DFT results

monoclinic Sr3Ce2UP6 (strontium cerium uranium phosphide) (space group C2/m, #12) by r²SCAN+rVV10 → avg. Bader charge (Sr) 1.43 e, avg. Bader charge (Ce) 1.73 e, avg. Bader charge (U) 1.86 e, avg. Bader charge (P) -1.60 e
trigonal Sc-Mn-Ni compound ScMn3Ni8 (space group P3m1, #156) by r2SCAN meta-GGA → enthalpy of formation -0.26 eV atom⁻¹
trigonal Ca-Pd-Cu compound CaPd3Cu8 (space group P3m1, #156) by r2SCAN meta-GGA → volume-normalized absorption cross section of a small nanosphere in water (400–700 nm) 18 μm²/μm³, volume-normalized absorption cross section of a small nanosphere in water (700–1350 nm) 5.6 μm²/μm³
monoclinic BaGa2O6Si (space group C2/c, #15) by r2SCAN meta-GGA → density ρ 4.53 g cm⁻³